| formula | system | method | remark | result |
|---|---|---|---|---|
| (0001)-oriented 4H-SiC in which every outermost silicon atom carries one hydrogen atom | etch step (*C)SiF3 + HF(g) → *CH + SiF4(g) (HF breaking the last Si-C back bond; once the site has reacted with 2 HF), computational cell spanning 0.98 nm² in the surface plane | r²SCAN+rVV10 | not checked against measurements; on the hexagonally stacked one of this polytype's two terraces | adsorption energy E_ads before reaction (negative = exothermic) -0.23 eV |
| H/InN(0001), with the reaction site excluded from the H coverage | reaction B(C2H5)3(g) + NH2* → NH(B(C2H5)2)* + C2H6(g) (exchange with a surface group; the two bonds swap partners) at a surface In atom, 3/4 ML H, with an H-terminated In neighbour, 1.30 nm² supercell | HSE06-D3(BJ)//r²SCAN+rVV10 | not checked against measurements; the surface rearranged as it relaxed | E_ads before reaction (negative = bound) -1.28 eV; energy of reaction between isolated reactants and isolated products -0.86 eV; E(adsorbed products) − E(separated reactants), before desorption -1.43 eV; desorption energy of the gas-phase product 0.57 eV |
| α-cristobalite SiO2(101) with single silanols (one OH per surface Si) at 4.9 per nm² | reaction O-Ni(dmamp)* + H2O → O-Ni(OH)* + Hdmamp (co-reactant's ligand exchange; following O-H* + Ni(dmamp)2 → O-Ni(dmamp)* + Hdmamp; the grafted Ni is bonded to one O and one OH of the surface; dmamp = 1-dimethylamino-2-methyl-2-propoxo), cell cross-section 1.63 nm² parallel to the surface | RPBE//r²SCAN+rVV10 | not checked against measurements; its electronic state is in doubt; the reference surface isn't in its lowest form; the reference surface relaxed to a lower form | E_ads before reaction (negative = bound) -0.35 eV; energy of reaction between isolated reactants and isolated products 0.54 eV; reaction energy at the most stable site found, from separated reactants to separated products 0.29 eV; E(adsorbed products) − E(separated reactants), before desorption 0.07 eV |
| InP (110) surface, no adsorbates | etch step CF4(g) → CF3 (on 1 P) + F (on 1 In) (CF4 breaking its C-F bond), simulation cell with a 1.47 nm² cross-section parallel to the surface | RPBE//r²SCAN+rVV10 | not checked against measurements | E_ads before reaction (negative = bound) 0.15 eV; ΔE_rxn (separated reactants → product) 0.02 eV |
| (110) CuCl surface | ligand transfer Cl* + Htfac → tfac* + HCl (tfac = trifluoroacetylacetonate), which hands tfac to a top Cu atom (originally bonded to 3 Cl), simulation cell with a 1.60 nm² cross-section parallel to the surface | RPBE//r²SCAN+rVV10 | not checked against measurements; the whole slab distorted, so it may not be the real surface | E_ads before reaction (negative = bound) 0.54 eV; E_rxn, isolated reactants to isolated products 1.60 eV; energy of the adsorbed products relative to the separated reactants, before desorption 1.97 eV; net reaction energy including product desorption, relative to the separated reactants, for the lowest-energy surface form found 1.58 eV |
| surface-fluorinated wurtzite ZnO(10-10), θ(F) = 11.9 nm⁻² | ligand transfer F* + SnCl2 → Cl* + SnFCl, which hands Cl to a top Zn atom (originally bonded to 4 F and 1 O), simulation cell with a 1.34 nm² cross-section parallel to the surface | r²SCAN+rVV10 | not checked against measurements; the surface is metastable, as it has a lower form | E_ads before reaction (negative = bound) -1.49 eV; E_rxn, isolated reactants to isolated products -0.34 eV; energy of the adsorbed products relative to the separated reactants, before desorption -1.94 eV; desorption energy of the volatile product 1.60 eV |
| β-Si3N4(0001) surface with 6.0 NH2/nm² and 6.0 NH/nm² | reaction N-H* + BMe3 → N-BMe2* + CH4 (first ligand exchange), calculated in a cell of 1.50 square nanometers | HSE06-D3(BJ)//r²SCAN+rVV10 | not checked against measurements | adsorption energy E_ads of the reactant (negative = exothermic) -0.96 eV; E(separated products) − E(separated reactants) -1.46 eV; energy of reaction with all products still adsorbed, relative to the isolated reactants -1.59 eV; E_des of the gas-phase product 0.13 eV |
| GaN(000-1):H | reaction CH3(g) + H* → CH4(g) (abstraction by a radical) at a surface N atom, H coverage of 3/4 monolayer, surface supercell of 1.05 nm² | r²SCAN+rVV10 | not checked against measurements | E_ads before reaction (negative = bound) -0.21 eV; energy of reaction between isolated reactants and isolated products 0.04 eV; E(adsorbed products) − E(separated reactants), before desorption -0.15 eV; desorption energy of the gas-phase product 0.19 eV |